| crystal | symmetry | theory | result |
|---|---|---|---|
| (01$\bar{1}$2) ScAlCO surface | R$\bar{3}$m, #166 | r2SCAN+rVV10 | E$_{vac}$ − E$_{VBM}$ (semilocal DFT) 3.37 eV; semi-local DFT electron affinity (EA) 2.76 eV |
| (20$\bar{1}$) Ti$_3$Pd$_7$ surface | C2/m, #12 | r2SCAN | surface energy 1.97 J m-2 |